Computed values

| Compound | Space group | Case | Method | Remark | Result |
|---|---|---|---|---|---|
| SrSnF6 | P312 | +3.6% shear, axes [11-20] and [1-100] | r2SCAN meta-GGA | - | mean nearest-neighbour (NN) spacing 2.028 Å; shortest Sn–neighbor distance in the first coordination shell 1.972 Å; first-shell Sn bond distance (max.) 1.974 Å |
| Cd2Sn2As2PSb | C2 | - | PET-OMAD-S (machine-learned potential) | - | average volume per atom 29 Å^3/atom |
| Zn3Pt6CoNi2 | C2/m | using the Mg3Pt6CoNi2 cell parameters | HSE06 hybrid DFT | - | calculated energy gap 0.0 eV |
| Ta2ZrSi3C6 | P3m1 | - | MACE-MPA-0 (machine-learned potential) | without LO-TO splitting | maximum zone-center phonon frequency (no LO-TO splitting) 687 cm⁻¹ |